DFT results

Sn2PtS5Se, neutral Sn vacancy (next to 6 S) in a sheet, 27-atom cell, from the pure elements | LDA (remark: doubtful: it includes the strain energy of another functional's geometry) | energy of formation 4.79 eV